Simulation summary

With r2SCAN+rVV10, we obtain for initially clean InP(110) with 4.1 adsorbed HCl molecules per nm² (1.47 nm^2 surface supercell) (remark: from a provisional projection) a mean ICOHP of the intact back bonds to In before the modification (surface P bonded to 1 H of the added atoms) of -4.80 eV and a mean ICOHP of the intact back bonds to In after the modification (surface P bonded to 1 H of the added atoms) of -4.46 eV.